{"formula": "InGaZnO₄ in a low-density amorphous state at 5.53 g/cm³", "case": "Ga atom (bonded to 4 O; 3.32 Å from the defect) at an O vacancy (charge 0; the missing O was bonded to 2 In and 1 Ga; nearest metals Ga at 1.2 Å, In at 1.8 Å, In at 2.6 Å, Ga at 3.3 Å and Zn at 3.6 Å)", "xc": "DFT (r2SCAN)", "remark": "not checked against measurements; a learned potential made the glass; with the core hole its sign may differ", "initial-state Ga 1s binding-energy shift (relative to its element's mean in the defect-free film) [eV]": 0.17, "initial-state Ga 1s binding-energy shift (relative to the same atom without the defect) [eV]": -0.04}
{"formula": "hydroxylated (1̄11)-oriented monoclinic HfO₂ bearing 2.3 terminal hydroxyls and 2.3 bridging hydroxyls (OH) per nm²", "case": "etch step *Hf + *OH + HCl(g) → *Hf-Cl + H2O(g) (HCl turning OH into H2O), 1.31 nm² slab cell", "xc": "ωB97M-V//r2SCAN+rVV10", "remark": "not checked against measurements; a barrierless path may exist; a lower path may exist; other bonds change too", "reverse barrier (from the adsorbed products) [eV]": 0.98}
{"formula": "a-In–Ga–Zn–O with cation ratio In:Ga:Zn = 2:1:3", "case": "Zn atom (neighbours O at 1.92, 1.93, 1.99 and 2.14 Å; H at 1.88 Å; nearest metal Zn at 2.64 Å; 1.88 Å from the defect) at interstitial H (charge 0; as H on metal; nearest metals Zn at 1.6 Å, Zn at 1.7 Å, Zn at 1.9 Å, Zn at 3.2 Å and Zn at 3.2 Å)", "xc": "LAK on r2SCAN geometries", "remark": "a learned potential made the glass; the structure isn't a minimum in HSE06; the isotropic part lacks core polarization; this form is never the stable one in HSE06", "isotropic ⁶⁷Zn hyperfine coupling [MHz]": -15.4, "principal ⁶⁷Zn hyperfine value (smallest in size) [MHz]": -8.1, "principal ⁶⁷Zn hyperfine value (middle in size) [MHz]": -17.7, "principal ⁶⁷Zn hyperfine value (largest in size) [MHz]": -20.3}
{"formula": "amorphous In-Ga-Zn oxide (In:Ga:Zn = 2:1:2)", "case": "In atom (bonded to 6 O at 2.16 to 2.29 Å), defect-free, quenched sample 3", "xc": "LAK on r2SCAN geometries", "remark": "such values missed their lab check, which had only other elements; a learned potential made the glass", "quadrupole coupling C_Q of ¹¹⁵In [MHz]": 133}
{"formula": "Hf₂Pd", "sg": "I4/mmm", "case": "r2SCAN-relaxed structure", "xc": "hybrid DFT (HSE06)", "mean Fermi velocity [×10⁵ m/s]": 6.47}
{"formula": "bare Co(0001) slab", "case": "O atom (in OH; bonded to H, and to 3 Co of the surface) of reacted MeSO3H (split into CH3O2S (on Co) and OH (on Co)), adsorbate coverage of 1.19 per nm²", "xc": "PBEsol ΔSCF on r2SCAN+rVV10 geometries", "remark": "not checked against measurements; other products may be lower", "core-level O 1s binding-energy shift (relative to O bonded to H and S in gaseous MeSO3H, after adding the adsorbate-free surface's work function) [eV]": -3.40}
{"formula": "hexagonal InN", "case": "vanadium on the In site", "xc": "DFT (r2SCAN)", "distance from the V atom to its nearest neighbour, N (charge +2) [Å]": 1.84, "displacement of the V atom from the lattice site (charge +2) [Å]": 0.01}
{"formula": "bare TiN(100)", "case": "reaction [C6H5N]H* + MoF6 → [C6H5N]MoF5* + HF at a full inhibitor layer of aniline (bound by aniline → C6H6N* + ½ H2; 4.5 per nm²), 1.78 nm² cell", "xc": "optB88-vdW//r2SCAN+rVV10", "remark": "not checked against measurements; from a constrained structure, not a true saddle; the top may be a constrained point on the way into the layer", "transition-state energy (relative to the separated reactants) [eV]": 0.59}
{"formula": "amorphous Ga-Zn oxide (Ga:Zn = 1:1)", "case": "O vacancy holding one H (charge 0; as H on metal; the missing O was bonded to 2 Ga and 2 Zn; nearest metals Ga at 1.8 Å, Ga at 1.8 Å, Zn at 2.3 Å, Zn at 2.3 Å and Zn at 3.5 Å)", "xc": "HSE06 on r2SCAN geometries", "remark": "not checked against measurements; a learned potential made the glass; this form is never the stable one in HSE06", "standard deviation of the whole ESR pattern from In, Ga and H hyperfine splittings [mT]": 121.9, "standard deviation of the whole ESR pattern from In, Ga and H hyperfine splittings (without the nucleus that adds most) [mT]": 2.1, "participation ratio of the spin (as a share of a cell of about 160 atoms)": 0.026}
{"formula": "bond cleavage in gaseous TiF₃Cl⁻ yielding TiF₂Cl⁻ and a neutral F atom", "xc": "ωB97M-V//ωB97X-D3(BJ)", "remark": "not checked against measurements; a ground state's spin is unsure", "dissociation energy at 0 K [eV]": 6.20}
{"formula": "rutile TiO₂ with 1 Mg_Ti and 1 V_O per 8-f.u. cell", "case": "(110) layer lattice-matched by strain to SnO₂, lowest in energy of the arrangements tried, space group P1, parent rutile cell axes with a ≤ b", "xc": "r2SCAN+rVV10", "remark": "not checked against measurements; for one orientation of the dopants; the cell is polar, so this may be a frozen ferroelectric's response; undoped rutile TiO2 comes out much too soft; includes local shifts around the defects", "ionic polarization from formal charges [μC/cm²]": 12.8}
{"formula": "bare Ru(0001)", "case": "(cyclopentadienyl)trimethoxohafnium adsorbed on a full inhibitor layer of aniline (bound by aniline → C6H6N* + ½ H2; 1.9 per nm²), 1.57 nm² cell, gas at 10 Pa", "xc": "transition-state theory on r2SCAN+rVV10", "remark": "not checked against measurements; with estimated vibrations", "log10 of the equilibrium fractional coverage by the intact molecule, ignoring reactions (250 °C)": -6.8}
{"formula": "gaseous FeO(OH)2⁻", "case": "sextet, anion of: dihydroxooxoiron", "xc": "PBE0-D3(BJ)//ωB97X-D3(BJ)", "electronic energy of the quartet relative to the sextet [eV]": 0.28}
{"formula": "Ge-substituted brookite TiO₂ (6 Ge replacing Ti per 8 formula units)", "case": "one SQS supercell, lattice and ions fully relaxed", "xc": "DFT (PBEsol)", "remark": "the same calculation in r2SCAN+rVV10 missed its lab check; these methods wrongly put other TiO2 phases below rutile; the brookite cell's phonons weren't tested", "energy relative to the rutile phase [meV per formula unit]": 88.7}
{"formula": "RuCp2 adsorbed on Ge(100)-(2×1), with one H on each dimer atom", "case": "adsorbed without dissociation, 0.78/nm²", "xc": "HSE06-D3//r2SCAN+rVV10", "remark": "not checked against measurements", "adsorption energy (negative if bound) [eV]": -0.69}
{"formula": "ReO + O⁻ channel of DEA to gaseous ReO₂", "xc": "B2GP-PLYP-D3(BJ)//ωB97X-D3(BJ)", "remark": "not checked against measurements; a ground state's spin is unsure; lacks the spin-orbit correction", "thermochemical threshold energy at 0 K [eV]": 5.61}
{"formula": "adsorbed CH₄ on β-Si₃N₄(0001) terminated with 6.0 F plus 6.0 NH per nm²", "case": "adsorbed without dissociation, 0.67/nm²", "xc": "r2SCAN+rVV10", "net Bader charge on the adsorbate [e]": 0.02, "vacuum level shift on adsorption [eV]": -0.07}
{"formula": "Al₂CoY", "sg": "Cmcm", "case": "relaxed using the r2SCAN functional, a the shortest axis and b the longest", "xc": "LAK + Boltzmann transport with a constant relaxation time", "remark": "the same calculation in r2SCAN missed its lab check on Hall coefficients for a constant mean free path", "ordinary weak-field Hall coefficient at 295 K (negative if electron-like) (field along a) [×10⁻¹⁰ m³/C]": -1.33, "ordinary weak-field Hall coefficient at 295 K (negative if electron-like) (field along b) [×10⁻¹⁰ m³/C]": 2.68, "ordinary weak-field Hall coefficient at 295 K (negative if electron-like) (field along c) [×10⁻¹⁰ m³/C]": -1.47, "ordinary weak-field Hall coefficient at 295 K (negative if electron-like) (averaged over directions) [×10⁻¹⁰ m³/C]": -0.039}
{"formula": "MoOCl₄/hydroxylated m-ZrO₂(1̄11), bridging OH density 4.5 nm⁻²", "case": "adsorbed without dissociation, 0.75/nm²", "xc": "rev-vdW-DF2//r2SCAN+rVV10", "remark": "not checked against measurements; a bond of the surface opens", "adsorption energy (negative if bound) [eV]": -2.03}
{"formula": "pair of neutral K and I atoms in vacuum", "case": "lowest electronic state found, classical scattering, repulsive part of the potential, vs. center-of-mass energy", "xc": "scalar-relativistic PBE0", "remark": "not checked against measurements", "momentum-transfer cross section (at 100 eV) [Å²]": 5.10, "momentum-transfer cross section (at 300 eV) [Å²]": 2.96, "momentum-transfer cross section (at 1000 eV) [Å²]": 1.46, "momentum-transfer cross section (at 3000 eV) [Å²]": 0.712}
{"formula": "the gas-phase dissociative electron attachment e⁻ + InMe2(dmae) → InMe(dmae)⁻ + CH3", "case": "dmae: 2-dimethylaminoethoxo", "xc": "PBE0-D3(BJ)//ωB97X-D3(BJ)", "remark": "not checked against measurements", "thermochemical threshold energy at 0 K [eV]": 1.42}
{"formula": "P42/nmc tetragonal ZrO₂ containing 6.25% cerium on the metal sites", "case": "in-plane lattice fixed to the polar phase's (001) plane at +2% biaxial strain, most stable orientation of this phase, one Zr₃₀Ce₂O₆₄ special quasirandom structure", "xc": "r2SCAN+rVV10", "remark": "the tetragonal cell is distorted, and is tetragonal only on average", "density [g/cm³]": 5.876, "effective polar phonon frequency [cm-1]": 340}
{"formula": "the reaction PtO* → Pt* + O* on Pt(111)", "xc": "r2SCAN+rVV10//rev-vdW-DF2", "remark": "the same calculation in rev-vdW-DF2 missed its lab check; the barrier may be far too high, as the path may not begin at the reactant's lowest pose", "activation barrier from the adsorbed reactant [eV]": 0.64}
{"formula": "Si-N bond breaking by HF(aq) in SiCN modeled as a Si(CH₃)(NH₂)₂-NHSiH₃ cluster", "case": "3 additional explicit water molecules, 1 M etchant, associative mechanism", "xc": "ωB97M-V/C-PCM//B3LYP-D4", "remark": "this method missed its lab check", "Gibbs energy of the third intermediate relative to the separated reactants (adduct, 25 °C) [kJ/mol]": -37.9, "Gibbs energy of the fourth transition state relative to the separated reactants (Si-F forms, 25 °C) [kJ/mol]": -2.6, "Gibbs energy of the fourth intermediate relative to the separated reactants (adduct, 25 °C) [kJ/mol]": -37.2, "Gibbs energy of the fifth intermediate relative to the separated reactants (adduct, 25 °C) [kJ/mol]": 13.7, "Gibbs energy of the sixth transition state relative to the separated reactants (H transfer, 25 °C) [kJ/mol]": 11.9, "Gibbs energy of the sixth intermediate relative to the separated reactants (adduct, 25 °C) [kJ/mol]": -0.8}